Computed values

Task: estimate the SevenNet-l3i5+D3(BJ) (machine-learned potential) result for a neutral Hf vacancy in ZrHfO4 in P-4m2 (24-atom cell, from the pure elements).
Answer: E_form 16.75 eV

Q: What does PET-MAD-S 1.6 (machine-learned potential) give for Ru2GeSi in P2_1?
A: The lowest ω_opt(Γ) (< 0 if imaginary) is 115.4 cm^-1.